Simulation summary

compound, space group, theory, density of states within about 0.2 eV of the Fermi energy [states/eV per atom]
SrCu2Si2, I4/mmm, r²SCAN, 0.303